Zn at the Σ5 (310)[001] symmetric tilt grain boundary in fcc Cu, substituting for Cu 1.1 Å from the boundary plane, one solute atom per 0.81 nm²
functional: DFT (r2SCAN)
remark: this method missed its lab check
solute binding energy relative to a substitutional site in bulk Cu, negative if bound: -0.09 eV